Computed values

ScAlO<sub>3</sub> perovskite | DFT (r2SCAN) | shear modulus (Hill average) 131.6 GPa | Young's modulus (Hill average) 331.2 GPa | Poisson's ratio (Hill average) 0.258 | longitudinal speed of sound in a polycrystal 9.702 km/s | transverse speed of sound in a polycrystal 5.537 km/s | elastic Debye temperature 871.8 K [lab value: shear modulus = 140 GPa (perovskite, isotropic aggregate), longitudinal speed of sound = 10.08 km/s (perovskite, isotropic aggregate), transverse speed of sound = 5.72 km/s (perovskite, isotropic aggregate)]
Y<sub>3</sub>Al<sub>2</sub> in P4/mbm, tetragonal | BEEF-vdW | density of states within about 0.4 eV of the Fermi level 1.236 states/eV per atom
Zn<sub>7</sub>SSe<sub>6</sub> in Imm2, orthorhombic, neutral V<sub>Zn</sub> center (site 4 of 4), 28-atom supercell, referenced to the pure elements | MACE-MPA-0 (machine-learned potential) | formation energy 2.8 eV
IrGa4Al in I4/mcm | AM05 | density of states within about 0.4 eV of the Fermi level 0.357 states/eV per atom
Sc<sub>2</sub>Pt<sub>8</sub>As in P4/mmm, tetragonal, Ge<sub>As</sub> center, site fraction 1/4 | DFT (PBEsol) | substitution energy -0.4 eV
ordered Hf<sub>0.75</sub>Ti<sub>0.25</sub>SSe in Cm, monoclinic, two-dimensional crystal, 2 monolayers | HSE03 | mean electron effective mass 0.48 electron masses
SrRuGe<sub>3</sub> in P6<sub>3</sub>/mmc, hexagonal, neutral Ge<sub>i</sub> center, 30-atom supercell, referenced to the pure elements | DFT (r2SCAN) | formation energy 3.2 eV
MnCo2Sn in Fm-3m | DFT (r2SCAN) | density of states within about 0.4 eV of the Fermi level 0.545 states/eV per atom | spin polarisation near the Fermi level 1.04 % | largest spin moment on one atom 3.460 μB [lab value: ordered moment = 3.6 μB (L2_1, for Mn)]